First-principles data

Task: estimate the DFT-r2SCAN result for Mo (2.5 GPa).
Answer: density of states within about 0.2 eV of the Fermi energy 0.562 states/eV per atom and mean magnitude of the group velocity on the Fermi surface 8.324 10⁵ m/s

Q: What does DFT-PBE give for theta-TaN (space group P-6m2) (12 GPa)?
A: The density of states within about 0.2 eV of the Fermi energy is 0.033 states/eV per atom.

Task: estimate the DFT (LDA) result for kotulskite (PdTe) ((0001) in-plane biaxial strain of +0.75%).
Answer: density of states within about 0.2 eV of the Fermi energy 0.495 states/eV per atom, mean magnitude of the group velocity on the Fermi surface 5.930 10⁵ m/s, energy difference ΔE with respect to the unstrained lattice 1.254 meV per atom and avg. in-plane stress (+ = tension) 1.423 GPa

Q: What does DFT-r2SCAN give for hcp Mg (space group P63/mmc)?
A: The density of states within about 0.2 eV of the Fermi energy is 0.388 states/eV per atom, the free-carrier plasma energy averaged over all directions is 7.375 eV, the free-carrier plasma energy in the ab plane is 7.195 eV, the c-axis unscreened plasma energy is 7.723 eV, the orientation-averaged ρλ product is 10.53 10⁻¹⁶ Ω m² and the in-plane ρ0 × λ (⊥ c) is 10.92 10⁻¹⁶ Ω m².

Task: estimate the DFT-PBEsol result for cubic AuGa2 (space group Fm-3m) (uniaxial strain ∥ [001]: -2.4%).
Answer: density of states within about 0.2 eV of the Fermi energy 0.304 states/eV per atom, mean magnitude of the group velocity on the Fermi surface 11.22 10⁵ m/s, free-carrier plasma energy averaged over all directions 7.638 eV, free-carrier plasma energy in the ab plane 7.740 eV, c-axis unscreened plasma energy 7.428 eV and orientation-averaged ρλ product 10.35 10⁻¹⁶ Ω m²

Task: estimate the WC result for Li (space group Fm-3m).
Answer: density of states within about 0.2 eV of the Fermi energy 0.495 states/eV per atom and mean magnitude of the group velocity on the Fermi surface 7.987 10⁵ m/s

Task: estimate the DFT-r2SCAN result for trigonal WMo2 (space group P-3m1).
Answer: density of states within about 0.2 eV of the Fermi energy 0.502 states/eV per atom, mean magnitude of the group velocity on the Fermi surface 7.976 10⁵ m/s, free-carrier plasma energy averaged over all directions 7.896 eV, free-carrier plasma energy in the ab plane 7.806 eV, c-axis unscreened plasma energy 8.072 eV and orientation-averaged ρλ product 7.363 10⁻¹⁶ Ω m²

Task: estimate the DFT-r2SCAN result for L12 ScPt3 (space group Pm-3m).
Answer: density of states within about 0.2 eV of the Fermi energy 0.662 states/eV per atom and mean magnitude of the group velocity on the Fermi surface 4.049 10⁵ m/s

Q: What does rSCAN give for CaF2-type PtAl2?
A: The density of states within about 0.2 eV of the Fermi energy is 0.374 states/eV per atom and the mean magnitude of the group velocity on the Fermi surface is 10.53 10⁵ m/s.

Q: What does DFT-PBEsol give for L12 PtCu3 (remark: doubtful)?
A: The density of states within about 0.2 eV of the Fermi energy is 0.478 states/eV per atom and the mean magnitude of the group velocity on the Fermi surface is 5.060 10⁵ m/s.

Task: estimate the DFT-r2SCAN result for trigonal TiNbCN (space group P3m1).
Answer: density of states within about 0.2 eV of the Fermi energy 0.645 states/eV per atom, mean magnitude of the group velocity on the Fermi surface 2.457 10⁵ m/s, free-carrier plasma energy averaged over all directions 3.406 eV, free-carrier plasma energy in the ab plane 3.756 eV, c-axis unscreened plasma energy 2.567 eV and orientation-averaged ρλ product 12.60 10⁻¹⁶ Ω m²

Q: What does PBE+D3 give for rocksalt LaP (uniaxial ε_[001] = +1.5%, ε⊥ = 0)?
A: The density of states within about 0.2 eV of the Fermi energy is 0.088 states/eV per atom, the energy difference ΔE with respect to the unstrained lattice is 2.863 meV per atom and the applied uniaxial stress (σ > 0 for tension) is 2.337 GPa.